First-principles data

[r2SCAN] Pd2Au6Al (C2/m, no. 12): bulk modulus = 156 GPa
[PBEsol] V2Co2Zn (P4/mbm, no. 127): bulk modulus = 206 GPa
[PET-OMat-S (machine-learned potential)] Ta7Mo (R-3m): bulk modulus = 191 GPa
[r2SCAN] Sc3RuGa2Al3 (P-62m, no. 189): bulk modulus = 106 GPa
[PBEsol] Mn2Rh3Ge (Cmmm, no. 65): bulk modulus = 210 GPa
[PBEsol] Ga5SbAs2Se3 (Pmm2, no. 25): bulk modulus = 44 GPa
[PBEsol] Ce2InGe2 (P4/mbm, no. 127): bulk modulus = 72 GPa
[HSE06] Sr4P2ClBr (P2/m, no. 10): bulk modulus = 32 GPa